DFT results

## InRh₂S₄ (indium rhodium sulfide) (Fd3̄m)
DFT (r2SCAN) results
enthalpy of formation: -0.61 eV/atom

## InS (indium sulfide) (Pnnm)
DFT (r2SCAN) results
enthalpy of formation: -0.70 eV/atom
experiment: formation enthalpy = -138.1 kJ/mol (298.15 K)

## InOF (Fddd)
DFT (r2SCAN) results
enthalpy of formation: -2.30 eV/atom

## alpha-SrCN2 (Pnma)
hybrid DFT (HSE06) results
enthalpy of formation: -0.86 eV/atom
experiment: SrCN2 (phase not stated): formation enthalpy = -72.5 kcal/mol (298 K)